First-principles data

compound & symmetry & case & theory & remark & highest phonon wavenumber at q = 0 (without LO–TO splitting) [cm^-1] \\
\hline
rhombohedral Bi2S2Se & R-3m & +1.6% strain along the [1-100] axis, no transverse cell relaxation & rVV10 & without LO-TO splitting & 235 \\
L12 MnPt3 & - & - & DFT-PBEsol & without LO-TO splitting & 210 \\
rhombohedral In3Al2Sb2As3 & R3m & -2% [1-100] uniaxial strain & PET-MAD-S 1.6 (machine-learned potential) & without LO-TO splitting & 359 \\
monoclinic KMgCuS2 & P2/c & at p = 3 GPa & DFT-HSE06 & without LO-TO splitting & 423 \\
tetragonal BaYSe2F & P4/mmm & -3% (001) biaxial strain & DFT-r2SCAN & without LO-TO splitting & 410 \\
rhombohedral Sr2Au3Ge & R-3m & +1.5% (0001) biaxial strain & HISS & without LO-TO splitting & 140 \\
tetragonal InGa3P2As2 & P-4m2 & - & DFT-PBEsol & without LO-TO splitting & 346 \\
orthorhombic Sc3GeSe2 & Immm & +3% strain along the [100] axis, no transverse cell relaxation & DFT-PBEsol & without LO-TO splitting & 256 \\
tetragonal MgY2ScP & P4/mmm & - & DFT-HSE06 & without LO-TO splitting & 458 \\
monoclinic SnCd3STe3 & Pm & - & DFT-r2SCAN & without LO-TO splitting & 209 \\
orthorhombic Nb (columbium) & Fddd & - & optB88-vdW & without LO-TO splitting & 221 \\
rhombohedral Ca2LaTaO6 & R-3 & - & B3LYP & without LO-TO splitting & 755 \\